Simulation summary

[r²SCAN+rVV10] glassy hafnium yttrium aluminum lanthanum oxynitride (Y/(Hf+Y+Al+La) = 0.2, Al/(Hf+Y+Al+La) = 0.17, La/(Hf+Y+Al+La) = 0.15, N/(N+O) = 0.5) (remark: a learned potential made the glass): material density = 7.342 g/cm³, elastic modulus (E) = 121 GPa, average coordination number of the cations = 5.50, mean nearest-neighbour bond distance = 2.205 Å, energy of formation from the elements = -2.61 eV atom⁻¹
[r²SCAN+rVV10] glassy Zn0.36In0.35Si0.29O1.47 (remark: a learned potential made the glass): material density = 5.114 g/cm³, elastic modulus (E) = 88.4 GPa, average coordination number of the cations = 4.68, mean nearest-neighbour bond distance = 1.971 Å, energy of formation from the elements = -2.13 eV atom⁻¹
[r²SCAN+rVV10] glassy Hf0.53Si0.27Ba0.2O1.8 (remark: a learned potential made the glass): material density = 6.439 g/cm³, elastic modulus (E) = 83.2 GPa, average coordination number of the cations = 5.85, mean nearest-neighbour bond distance = 2.204 Å, energy of formation from the elements = -3.46 eV atom⁻¹
[r²SCAN+rVV10] amorphous Sb29Te71 (remark: a learned potential made the glass): material density = 5.869 g/cm³, elastic modulus (E) = 21.0 GPa, ⟨CN⟩ = 2.52, mean nearest-neighbour bond distance = 2.895 Å, energy of formation from the elements = 0.0274 eV atom⁻¹
[r²SCAN+rVV10] glassy Si0.54B0.35Y0.11O1.77 (remark: a learned potential made the glass): material density = 2.472 g/cm³, elastic modulus (E) = 53.0 GPa, average coordination number of the cations = 3.90, mean nearest-neighbour bond distance = 1.672 Å, energy of formation from the elements = -2.90 eV atom⁻¹
[r²SCAN+rVV10] glassy Se0.7As0.23Te0.07 (remark: a learned potential made the glass): material density = 4.498 g/cm³, elastic modulus (E) = 15.3 GPa, ⟨CN⟩ = 2.26, mean nearest-neighbour bond distance = 2.438 Å, energy of formation from the elements = 0.0232 eV atom⁻¹
[r²SCAN+rVV10] glassy Zn0.52Al0.25Ge0.15In0.08O1.32 (remark: a learned potential made the glass): material density = 4.799 g/cm³, elastic modulus (E) = 96.3 GPa, average coordination number of the cations = 4.40, mean nearest-neighbour bond distance = 1.924 Å, energy of formation from the elements = -2.06 eV atom⁻¹
[r²SCAN+rVV10] amorphous Ge27Se66S7 (remark: a learned potential made the glass): material density = 4.055 g/cm³, elastic modulus (E) = 14.3 GPa, ⟨CN⟩ = 2.55, mean nearest-neighbour bond distance = 2.360 Å, energy of formation from the elements = -0.172 eV atom⁻¹
[r²SCAN+rVV10] glassy Te-Ge-In (30 at.% Ge and 20 at.% In, balance Te) (remark: a learned potential made the glass): material density = 5.697 g/cm³, elastic modulus (E) = 29.0 GPa, ⟨CN⟩ = 3.25, mean nearest-neighbour bond distance = 2.786 Å, energy of formation from the elements = -0.0937 eV atom⁻¹
[r²SCAN+rVV10] glassy ZnInSnOx (Zn:In:Sn = 57:25:18) (remark: a learned potential made the glass): material density = 6.193 g/cm³, elastic modulus (E) = 103 GPa, average coordination number of the cations = 4.84, mean nearest-neighbour bond distance = 2.054 Å, energy of formation from the elements = -1.65 eV atom⁻¹
[r²SCAN+rVV10] glassy lanthanum aluminum hafnium oxynitride (Al/(La+Al+Hf) = 0.4, Hf/(La+Al+Hf) = 0.1, N/(N+O) = 0.31) (remark: a learned potential made the glass): material density = 5.662 g/cm³, elastic modulus (E) = 96.6 GPa, average coordination number of the cations = 5.36, mean nearest-neighbour bond distance = 2.263 Å, energy of formation from the elements = -2.85 eV atom⁻¹
[r²SCAN+rVV10] glassy Al0.59Hf0.33Ta0.08O1.75 (remark: a learned potential made the glass): material density = 6.175 g/cm³, elastic modulus (E) = 144 GPa, average coordination number of the cations = 5.38, mean nearest-neighbour bond distance = 1.952 Å, energy of formation from the elements = -3.38 eV atom⁻¹
[r²SCAN+rVV10] glassy In0.7Ga0.16W0.14O1.71 (remark: a learned potential made the glass): material density = 6.692 g/cm³, elastic modulus (E) = 95.7 GPa, average coordination number of the cations = 5.46, mean nearest-neighbour bond distance = 2.080 Å, energy of formation from the elements = -1.90 eV atom⁻¹
[r²SCAN+rVV10] glassy GaInZnOx (Ga:In:Zn = 39:39:22) (remark: a learned potential made the glass): material density = 5.984 g/cm³, elastic modulus (E) = 104 GPa, average coordination number of the cations = 4.87, mean nearest-neighbour bond distance = 2.025 Å, energy of formation from the elements = -1.83 eV atom⁻¹
[r²SCAN+rVV10] amorphous Si59Zr24Al17 oxide (remark: a learned potential made the glass): material density = 3.101 g/cm³, elastic modulus (E) = 83.4 GPa, average coordination number of the cations = 4.44, mean nearest-neighbour bond distance = 1.796 Å, energy of formation from the elements = -3.12 eV atom⁻¹
[r²SCAN+rVV10] amorphous Al47Ca36Si17 oxide (remark: a learned potential made the glass): material density = 2.921 g/cm³, elastic modulus (E) = 92.2 GPa, average coordination number of the cations = 4.85, mean nearest-neighbour bond distance = 2.036 Å, energy of formation from the elements = -3.25 eV atom⁻¹